{"compound": "ZnAlGaSiAs4", "space_group": "I-4", "method": "DFT (PBEsol)", "volume [Å³/atom]": 22.1}
{"compound": "Mg4FeRh5", "space_group": "P4/mmm", "method": "HISS", "density of states within about 0.2 eV of the Fermi level [states/eV per atom]": 0.250, "spin polarisation near the Fermi level [%]": 3.84, "largest spin moment on one atom [μB]": 3.738}
{"compound": "SnZrTe₄", "space_group": "Cmc2₁, #36", "method": "PET-MAD-S 1.6+D3(BJ) (machine-learned potential)", "shear modulus (Hill average) [GPa]": 15.96, "Young's modulus (Hill average) [GPa]": 38.99, "Poisson's ratio (Hill average)": 0.221}
{"compound": "(101) CuNi₅ surface", "space_group": "P4/mmm, #123", "system": "d_slab = 4.8 Å", "method": "PET-OMat-S (machine-learned potential)", "surface energy [J/m2]": 2.27}
{"compound": "LiP", "space_group": "P2₁/c, #14", "system": "Te_P (4-fold site), 1 out of 32", "method": "DFT (PBEsol)", "calculated gap between filled and empty levels [eV]": 0.072}
{"compound": "paraelectric SbSI", "space_group": "Pnma, #62", "system": "neutral Cuᵢ, 24-atom supercell, elemental reference states", "method": "rVV10", "defect formation energy [eV]": 1.09}
{"compound": "(100) AlPd₂ surface", "space_group": "I4/mmm, #139", "system": "d_slab = 13.2 Å", "method": "DFT (PBEsol)", "remark": "doubtful", "density of states within about 0.2 eV of the Fermi level [states/eV per atom]": 0.398}
{"compound": "LiCdPSe4", "space_group": "I-4", "system": "(100) surface, 9.3 Å film", "method": "DFT (PBEsol)", "surface energy [J/m2]": 0.25}
{"compound": "In4Se3S", "space_group": "P2/m", "system": "sheet, 2 layers", "method": "rVV10", "cleavage energy [J/m2]": 0.33}
{"compound": "Fe3PtNi2", "space_group": "P4/mmm", "system": "(110) surface, 7.3 Å film", "method": "hybrid DFT (HSE06)", "net moment [μB/atom]": 1.98}
{"compound": "RuMoNb₂", "space_group": "P4/mmm, #123", "system": "neutral Mo_Ru, 32-atom supercell, elemental reference states", "method": "DFT (r2SCAN)", "defect formation energy [eV]": 0.33}
{"compound": "Ru4FeAl5", "space_group": "P4/mmm", "system": "(110) surface, 8.4 Å film", "method": "DFT (PBEsol)", "density of states within about 0.2 eV of the Fermi level [states/eV per atom]": 0.806, "spin polarisation near the Fermi level [%]": -10.25, "largest spin moment on one atom [μB]": 2.325}
{"compound": "D019 SnNi₃", "system": "Y_Sn, 1 out of 6", "method": "PET-MAD-S 1.6 (machine-learned potential)", "substitution energy [eV]": -0.14}
{"compound": "(010) MoHfN₂ surface", "space_group": "Pnma, #62", "system": "d_slab = 7.5 Å", "method": "r2SCAN+SOC", "remark": "doubtful: it includes the strain energy of another functional's geometry", "surface energy [J/m2]": 2.42}
{"compound": "Ba2Zn2PAsO", "space_group": "Cm", "method": "DFT (r2SCAN)", "lattice constant a [Å]": 12.14, "lattice constant b [Å]": 4.074, "lattice constant c [Å]": 7.426, "density [g/cm³]": 5.647, "mean distance to the nearest neighbour [Å]": 2.387, "β of the conventional cell [°]": 122.4}
{"compound": "CoUPbBaO₆", "space_group": "F4̄3m, #216", "method": "DFT (PBEsol)", "density [g/cm³]": 8.861, "mean distance to the nearest neighbour [Å]": 2.203, "lattice constant a [Å]": 8.207, "mean distance from Ba to its 12 nearest neighbours [Å]": 2.902, "mean distance from Pb to its 12 nearest neighbours [Å]": 2.902}
{"compound": "(001) AgBS₂ surface", "space_group": "P2₁, #4", "system": "d_slab = 14.2 Å", "method": "HISS", "remark": "doubtful: it includes the strain energy of another functional's geometry", "surface energy [J/m2]": 0.21}
{"compound": "TiV5W2", "space_group": "I4/mmm", "system": "Zr substituting for Ti, 1 in 4", "method": "r2SCAN+SOC", "substitution energy [eV]": 0.83}
{"compound": "InY₃O", "space_group": "P6₃/mmc, #194", "system": "La_Y, 8.33% La doping", "method": "DFT (r2SCAN)", "density of states within about 0.4 eV of the Fermi level [states/eV per atom]": 0.796}
{"compound": "Ta8Mo", "space_group": "I4/mmm", "system": "(100) surface, 14.7 Å film", "method": "DFT (r2SCAN)", "surface energy [J/m2]": 2.68}
{"compound": "ZnBe₂Te₃", "space_group": "Cc, #9", "method": "hybrid DFT (HSE06)", "volume [Å³/atom]": 24.4}
{"compound": "Rh3Sn", "space_group": "Pm-3m", "system": "Zn substituting for Sn, 25% Zn", "method": "hybrid DFT (HSE06)", "density of states within about 0.4 eV of the Fermi level [states/eV per atom]": 0.603}
{"compound": "Pb₈S₃SeTe₄", "space_group": "R3̄m, #166", "method": "HSEsol", "calculated widest gap near the Fermi level [eV]": 0.776, "calculated gap between filled and empty levels [eV]": 0.776}
{"compound": "AuMn₂C", "space_group": "R3̄m, #166", "system": "Li_Au, 14.3% Li doping", "method": "DFT (PBEsol)", "density of states within about 0.4 eV of the Fermi level [states/eV per atom]": 0.718, "spin polarisation near the Fermi level [%]": -3.23, "net spin moment of the cell [μB]": 31.78, "largest spin moment on one atom [μB]": 2.214}
{"compound": "(100) ScSr₂O₃Cl surface", "space_group": "P4/nmm, #129", "system": "d_slab = 8.1 Å", "method": "DFT (r2SCAN)", "calculated band gap [eV]": 3.81}
{"compound": "AlMn", "space_group": "Pm3̄m, #221", "system": "vanadium on the Mn site, 1 out of 16", "method": "hybrid DFT (HSE06)", "density of states within about 0.4 eV of the Fermi level [states/eV per atom]": 0.336, "spin polarisation near the Fermi level [%]": -45.12, "net spin moment of the cell [μB]": 57.16, "largest spin moment on one atom [μB]": 3.922}
{"compound": "Nb", "space_group": "Im-3m", "method": "DFT (PBEsol)", "density of states within about 0.4 eV of the Fermi level [states/eV per atom]": 1.370}
{"compound": "(100) AlCuNi₂ surface", "space_group": "I4/mmm, #139", "system": "d_slab = 3.7 Å", "method": "r2SCAN+rVV10", "work function [eV]": 4.76}
{"compound": "CuTa₅", "space_group": "P1̄, #2", "method": "DFT (r2SCAN)", "volume [Å³/atom]": 17.1}
{"compound": "PdPt₃Ca₂Si₄", "space_group": "C222, #21", "system": "Ge_Si (site 2 of 3), 1 out of 12", "method": "OFR2", "remark": "doubtful: it includes the strain energy of another functional's geometry", "substitution energy [eV]": 0.42}
{"compound": "Sn₃InAg₁₂", "space_group": "P4/mmm, #123", "system": "neutral Vac_Ag (site 2 of 5), 32-atom supercell, elemental reference states", "method": "MACE-MPA-0 (machine-learned potential)", "defect formation energy [eV]": 0.50}
{"compound": "Ni₃CuO₄", "space_group": "Fmmm, #69", "method": "DFT (PBEsol)", "density of states within about 0.4 eV of the Fermi level [states/eV per atom]": 0.502, "energy of mixing from CuO and NiO in the P42/mmc structure [meV/atom]": 0.779}